| formula | symmetry | functional | result |
|---|---|---|---|
| Hf2MoPb | P4/mmm | HSE06 | density of states within about 0.2 eV of the Fermi level 0.305 states/eV per atom; mean Fermi velocity 5.839 10⁵ m/s |
| La2MnAlO6 | R-3 | PBEsol+U | density of states within about 0.2 eV of the Fermi level 0.283 states/eV per atom; spin polarisation near the Fermi level 100 %; largest spin moment on one atom 3.973 μB |